First-principles data

transition-state theory on r2SCAN+rVV10 predicts that MoCl5 adsorbed on a full inhibitor layer of 2,2,6,6-tetramethyl-3,5-heptanedione (enol) (bound by Hthd → C11H19O2* + ½ H2; 1.7 per nm²) on bare TiN(100) surface (surface cell area 1.78 nm²) (remark: not checked against measurements; with estimated vibrations) has an Arrhenius activation energy of molecular desorption at 400 °C of 5.49 eV, a log10 A (s⁻¹), molecular desorption, 400 °C of 19.3, a log10 of the molecular desorption rate constant in s⁻¹ at 250 °C of -33.7, a log10 of the molecular desorption rate constant in s⁻¹ at 400 °C of -21.9 and a log10 of the molecular desorption rate constant in s⁻¹ at 550 °C of -14.4.

transition-state theory on HSE06-D3(BJ)//r2SCAN+rVV10 gives the reaction Mo(NtBu)2(NMe2)* + H2 → MoH(NtBu)(NHtBu)(NMe2)* on a-HfO<sub>2</sub> with chemisorbed Mo(NtBu)2(NMe2) (OH: 6.7 nm⁻², bound through O, formed from Mo(NtBu)2(NMe2)2 + O-H* with HNMe2 released) (supercell area 2.39 nm², p<sub>gas</sub> = 10 Pa) (remark: not checked against measurements; one patch of a glass that a learned potential made; other bonds change too; the reference surface relaxed to a lower form; with estimated vibrations) an Arrhenius activation energy of the surface reaction starting from the adsorbed state at 250 °C of 1.44 eV, a log10 of the rate constant from the adsorbed state in s⁻¹ at 250 °C of -3.6, a log k<sub>b</sub> (base 10, backward reaction, s⁻¹) at 250 °C of 1.2 and a log10 of the forward turnover frequency in s⁻¹ at 250 °C, neglecting the reverse reaction of -11.0.

transition-state theory on optB88-vdW//r2SCAN+rVV10 predicts that the reaction C5H14NSi* → CH2* + C4H12NSi* at a full inhibitor layer of (dimethylamino)trimethylsilane (bound by SiMe3(NMe2) → SiC5H14N* + ½ H2; 2.0 per nm²) on clean Mo(110) (surface cell area 1.54 nm²) (remark: r2SCAN+rVV10 missed its lab check on layers' densities and losses; faster ways of decomposing weren't searched; the product can fall back, so it assumes a further step that takes 1 s; the products may lie far above their lowest places; with estimated vibrations) has a log10 of net reaction events per site per second at 150 °C, disregarding competing reactions of 1.4, a log10 of net reaction events per site per second at 250 °C, disregarding competing reactions of 1.0, a log10 of net reaction events per site per second at 350 °C, disregarding competing reactions of 0.7 and a log10 of net reaction events per site per second at 450 °C, disregarding competing reactions of 0.4.

r2SCAN+rVV10 gives the reaction O-H* + Ru(EtCp)2 → O-Ru(EtCp)* + EtCpH (Ru(EtCp)2 = bis(ethylcyclopentadienyl)ruthenium) at a full inhibitor layer of acetic acid (bound by AcOH + OH* → C2H3O2* + H2O; 3.8 per nm²), less one molecule per cell, on amorphous RuO<sub>2</sub> film on Ru(0001) bearing 3.8 OH/nm² (model of the native oxide on Ru) (surface cell area 1.57 nm²) (remark: one patch of a glass that a learned potential made; the reference layer relaxed to a lower form) a reacting H-C distance at the transition state of 1.33 angstrom, a reacting Ru-O distance at the transition state of 2.04 angstrom, a reacting O-H distance at the transition state of 1.23 angstrom, a shortest reacting Ru–C distance at the TS (of 5) of 2.40 angstrom and a reacting ruthenium–carbon distance at the transition state, longest of 5 of 3.91 angstrom.

rev-vdW-DF2//r2SCAN+rVV10 predicts that the reaction Mo(C6H6)2 → Mo(C6H6)* + C6H6 on a-MoO<sub>3</sub> surface (4.1 OH nm⁻²) representing the native oxide of molybdenum (surface cell area 1.46 nm²) (remark: r2SCAN+rVV10 missed its lab check on barriers; a higher saddle may lie on the way; a lower path may exist; from a constrained structure, not a true saddle; its electronic state is in doubt; one patch of a glass that a learned potential made; other bonds change too; the path was followed in a higher electronic state) has an activation barrier from the adsorbed state of 1.03 eV.

optB88-vdW//r2SCAN+rVV10 predicts that the reaction [C4H9S]* + Ru(EtCp)2 → EtCp* + [C4H9S]Ru(EtCp) (Ru(EtCp)2 = bis(ethylcyclopentadienyl)ruthenium) at a full inhibitor layer of butanethiol (bound by BuSH + OH* → C4H9S* + H2O; 5.8 per nm²) on hydroxylated hexagonal La2O3(0001), with 10.0 OH per nm² (1.20 nm² cell) (remark: not checked against measurements; from a constrained structure, not a true saddle; the slab has a lower form; the surface has many forms, and lower ones may exist) has an energy of the transition state with respect to the separated reactants of 9.97 eV.

rev-vdW-DF2//r2SCAN+rVV10 gives the reaction Mo(CO)6 → Mo(CO)5* + CO* on bare Si-Co-Si-terminated CoSi<sub>2</sub>(111) surface (surface cell area 1.10 nm²) (remark: r2SCAN+rVV10 missed its lab check on barriers; a higher saddle may lie on the way; a lower, reacted state exists; includes a rearrangement of the surface; other bonds change too; the adsorbed molecule has a nearly broken bond) an activation barrier from the adsorbed state of 0.15 eV.

HSE06-D3(BJ)//r2SCAN+rVV10 predicts that the reaction Mo(PhEt)2 → Mo(PhEt)* + PhEt (Mo(PhEt)2 = bis(ethylbenzene)molybdenum) on α-cristobalite SiO2(101) with 4.9 Cl per nm² (1.63 nm² cell) (remark: r2SCAN+rVV10 missed its lab check on barriers; a higher saddle may lie on the way; a lower path may exist) has an activation barrier from the adsorbed state of 2.53 eV and an energy of the transition state with respect to the separated reactants of 1.79 eV.

optB88-vdW//r2SCAN+rVV10 gives the reaction C6H5* + H2O → C6H6 + OH* at a full inhibitor layer of C6H6 (bound by C6H6 → C6H5* + ½ H2; 2.7 per nm²) on bare W(110) (1.48 nm² cell) (remark: r2SCAN+rVV10 missed its lab check on layers' densities and losses) an energy of the transition state with respect to the separated reactants of -0.15 eV, an E(adsorbed products) − E(separated reactants) of -0.78 eV, an E(separated products) − E(separated reactants) of 0.05 eV and an E<sub>des</sub> of the gaseous product of 0.83 eV.

transition-state theory on rev-vdW-DF2//r2SCAN+rVV10 predicts that tris(acetylacetonato)ruthenium adsorbed on a full inhibitor layer of bis(dimethylamino)dimethylsilane (bound by SiMe2(NMe2)2 → SiC6H17N2* + ½ H2; 1.9 per nm²) on clean Ru(0001) (surface cell area 1.57 nm²) (remark: not checked against measurements; with estimated vibrations) has an Arrhenius activation energy of molecular desorption at 250 °C of 0.83 eV, a log10 of the molecular desorption rate constant in s⁻¹ at 150 °C of 9.6, a log10 of the molecular desorption rate constant in s⁻¹ at 250 °C of 11.6 and a log10 of the molecular desorption rate constant in s⁻¹ at 350 °C of 12.8.

transition-state theory on HSE06-D3(BJ)//r2SCAN+rVV10 predicts that the reaction N-H* + Ru(PhEt)(Et-chd) → N-Ru(PhEt)(Et-chd·H)* (Ru(PhEt)(Et-chd) = (1-ethyl-1,4-cyclohexadiene)(ethylbenzene)ruthenium) on amorphous Si3N4 with 4.3 F and 4.3 NH per nm² (1.16 nm² cell, gas at 10 Pa) (remark: r2SCAN+rVV10 missed its lab check on sticking probabilities; a lower path may exist; crowded by its periodic images; its edge-sharing tetrahedra may be unusually reactive; one patch of a glass that a learned potential made; the saddle may be that of another motion; the slab has a lower form; with estimated vibrations) has a log10 of the rate constant from the adsorbed state in s⁻¹ at 250 °C of -4.2.

transition-state theory on optB88-vdW//r2SCAN+rVV10 predicts that the reaction HfCl4 → HfCl3* + Cl* at a full inhibitor layer of butanethiol (bound by BuSH → C4H9S* + ½ H2; 6.5 per nm²), less one molecule per cell, on bare NiAl(110) surface (supercell area 0.92 nm², p<sub>gas</sub> = 10 Pa) (remark: not checked against measurements; the product can fall back, so it assumes a further step that takes 1 s; the reference layer relaxed to a lower form; with estimated vibrations) has a log10 of net reaction events per site per second at 150 °C, disregarding competing reactions of -15.0, a log10 of net reaction events per site per second at 250 °C, disregarding competing reactions of -12.6 and a log10 of net reaction events per site per second at 350 °C, disregarding competing reactions of -12.5.